Computed values

We ran PET-OMAD-S+D3(BJ) (machine-learned potential) on InGaS2 (P-3m1) (-1.5% biaxial strain in the (0001) plane) and found that its strain energy per atom is 3.643 meV per atom and its direction-averaged in-plane stress σ_ip (positive for tension) is -1.756 GPa.

We ran LDA on Bi3 In5 (I4/mcm) (-3% uniaxial strain along [110], other dimensions held) (remark: doubtful) and found that its strain energy per atom is 6.810 meV per atom.

We ran GGA-PBE on In6 N1 P3 Sb2 (P3m1) (-2.4% uniaxial strain along [1-100], other dimensions held) and found that its strain energy per atom is 4.287 meV per atom and its stress along the uniaxial loading direction (positive for tension) is -2.045 GPa.

We ran PBE+D3(BJ) on O2 Si1 (Fd-3m) (+2.4% uniaxial strain along [001], other dimensions held) and found that its strain energy per atom is 5.466 meV per atom and its stress along the uniaxial loading direction (positive for tension) is 4.053 GPa.

When ordered Mg0.5Zn0.5O (P3m1) (-2.25% biaxial strain in the (0001) plane) is calculated with rigid-ion Morse (force field), the strain energy per atom is 6.455 meV per atom and the direction-averaged in-plane stress σ_ip (positive for tension) is -4.076 GPa.

We ran MACE-MPA-0 (machine-learned potential) on a two-dimensional structure of Mo1 Re1 S4 (+0.5% uniaxial strain along a shortest lattice vector) and found that its strain energy per atom is 0.238 meV per atom and its uniaxial stress as force per unit width (positive for tension) is 0.499 N/m.

We ran PET-OMat-S (machine-learned potential) on Cu1 Ir1 Ni1 Ru1 (Pmm2) (-1.5% uniaxial strain along [100]) and found that its strain energy per atom is 3.158 meV per atom and its stress along the uniaxial loading direction (positive for tension) is -5.339 GPa.

We ran PET-OMat-S (machine-learned potential) on Ge2 Pd1 Ru1 (Pmn2_1) (+0.75% biaxial strain in the (100) plane) and found that its strain energy per atom is 1.185 meV per atom and its direction-averaged in-plane stress σ_ip (positive for tension) is 1.620 GPa.

We ran WC on Mo1 Pt1 (P-6m2) (-2% biaxial strain in the (0001) plane) (remark: doubtful) and found that its strain energy per atom is 23.16 meV per atom.

When ordered Ge1.5Si1.5N4 (Imm2) (+2% biaxial strain in the (001) plane) is calculated with PET-OMat-S+D3(BJ) (machine-learned potential), the strain energy per atom is 11.12 meV per atom and the direction-averaged in-plane stress σ_ip (positive for tension) is 9.313 GPa.

We ran rVV10 on Ge1 In3 Sb1 Se7 (P3m1) (-0.75% biaxial strain in the (0001) plane) and found that its strain energy per atom is 0.956 meV per atom and its direction-averaged in-plane stress σ_ip (positive for tension) is -0.742 GPa.

When ordered Ge0.75Sn0.25 (P-4m2) (-1.2% uniaxial strain along [110]) is calculated with GFN1-xTB (tight binding), the strain energy per atom is 0.694 meV per atom and the stress along the uniaxial loading direction (positive for tension) is -0.706 GPa.

We ran PET-MAD-S 1.6 (machine-learned potential) on C7 Nb3 Ta4 (R-3m) (-3% biaxial strain in the (0001) plane) and found that its strain energy per atom is 23.27 meV per atom and its direction-averaged in-plane stress σ_ip (positive for tension) is -12.14 GPa.

When Ba2 O6 Sn1 Ti1 (P4mm) (+0.5% biaxial strain in the (001) plane) is calculated with GGA-PBE, the strain energy per atom is 0.527 meV per atom and the direction-averaged in-plane stress σ_ip (positive for tension) is 1.372 GPa.

When orthorhombic MgSiN2 (Pna21) (-0.8% biaxial strain in the (001) plane) is calculated with PET-OMat-S (machine-learned potential), the strain energy per atom is 1.711 meV per atom and the direction-averaged in-plane stress σ_ip (positive for tension) is -3.207 GPa.

We ran MACE-MPA-0 (machine-learned potential) on Cu1 O1 S1 Sr1 (Pm) (-1% uniaxial strain along [100]) and found that its strain energy per atom is 0.324 meV per atom and its stress along the uniaxial loading direction (positive for tension) is -0.554 GPa.

We ran GGA-PBE on Ba3 Hf1 O9 Sn2 (P4/mmm) (-3% biaxial strain in the (001) plane, other dimensions held) and found that its strain energy per atom is 32.99 meV per atom and its direction-averaged in-plane stress σ_ip (positive for tension) is -12.68 GPa.

We ran GFN1-xTB (tight binding) on Ga2 In1 N3 (Cmc2_1) (-0.5% uniaxial strain along [100]) and found that its strain energy per atom is 0.135 meV per atom and its stress along the uniaxial loading direction (positive for tension) is -0.613 GPa.

When zinc-blende AlP (F-43m) (+1.6% biaxial strain in the (001) plane, other dimensions held) is calculated with GFN1-xTB (tight binding), the strain energy per atom is 4.909 meV per atom and the direction-averaged in-plane stress σ_ip (positive for tension) is 2.229 GPa.

When N2 Si1 Zn1 (P3m1) (+2.25% biaxial strain in the (0001) plane) is calculated with MACE-MPA-0 (machine-learned potential), the strain energy per atom is 11.93 meV per atom and the direction-averaged in-plane stress σ_ip (positive for tension) is 7.556 GPa.

We ran PET-OMat-S (machine-learned potential) on ordered Sc0.4In0.2Al0.4N (C2/m) (-0.5% biaxial strain in the (010) plane) and found that its strain energy per atom is 0.753 meV per atom and its direction-averaged in-plane stress σ_ip (positive for tension) is -2.242 GPa.

When ordered TiSnS3.5Se0.5 (P3m1) (+2.4% uniaxial strain along [1-100]) is calculated with LDA, the strain energy per atom is 4.446 meV per atom and the stress along the uniaxial loading direction (positive for tension) is 2.908 GPa.

We ran GGA-PBE on MgSc6HfO12 (C2) (-1% biaxial strain in the (001) plane) and found that its strain energy per atom is 1.705 meV per atom and its direction-averaged in-plane stress σ_ip (positive for tension) is -1.772 GPa.

When N5 Sc4 Y1 (R-3m) (+1.6% biaxial strain in the (10-10) plane) is calculated with PET-MAD-S 1.6 (machine-learned potential), the strain energy per atom is 7.950 meV per atom and the direction-averaged in-plane stress σ_ip (positive for tension) is 6.460 GPa.

When cubic BaZrO3 (Pm-3m) (+2.4% biaxial strain in the (110) plane) is calculated with GGA-PBE, the strain energy per atom is 14.65 meV per atom and the direction-averaged in-plane stress σ_ip (positive for tension) is 6.469 GPa.

When ordered MgS0.5Se0.5 (P-4m2) (+2% biaxial strain in the (001) plane, other dimensions held) is calculated with r²SCAN+rVV10, the strain energy per atom is 6.993 meV per atom and the direction-averaged in-plane stress σ_ip (positive for tension) is 2.244 GPa.

When Cu1 Pt3 (Pmmm) (+2.4% uniaxial strain along [001], other dimensions held) is calculated with MACE-MPA-0 (machine-learned potential), the strain energy per atom is 7.922 meV per atom and the stress along the uniaxial loading direction (positive for tension) is 6.750 GPa.

We ran MACE-MPA-0 (machine-learned potential) on ordered Ga0.5Al0.5 (R-3m) (-3% biaxial strain in the (10-10) plane) and found that its strain energy per atom is 7.859 meV per atom and its direction-averaged in-plane stress σ_ip (positive for tension) is -2.298 GPa.

When Nb2Cr2CN (P4mm) (-4.5% uniaxial strain along [100]) is calculated with PET-OMat-S (machine-learned potential), the strain energy per atom is 24.20 meV per atom and the stress along the uniaxial loading direction (positive for tension) is -15.36 GPa.

We ran r²SCAN on SnWO5 (Pmn21) (-4.5% biaxial strain in the (010) plane, other dimensions held) (remark: doubtful) and found that its strain energy per atom is 91.85 meV per atom.

When Mo2 Ni3 P1 (P6_3/mmc) (-1.5% biaxial strain in the (10-10) plane) is calculated with SevenNet-l3i5 (machine-learned potential), the strain energy per atom is 7.603 meV per atom and the direction-averaged in-plane stress σ_ip (positive for tension) is -6.856 GPa.

When ordered LiCl0.75Br0.25 (Cmmm) (-3% uniaxial strain along [100], other dimensions held) is calculated with PET-OMAD-S (machine-learned potential), the strain energy per atom is 3.255 meV per atom and the stress along the uniaxial loading direction (positive for tension) is -2.111 GPa.